rock-salt hafnium nitride | r2SCAN + Boltzmann transport with electron-phonon scattering (remark: this method missed its lab check on Hall coefficients for a constant mean free path) | ordinary weak-field Hall coefficient at 295 K (negative if electron-like): -1.34 ×10⁻¹⁰ m³/C | phonon-limited Hall mobility at 295 K: 8.8 cm²/(V s)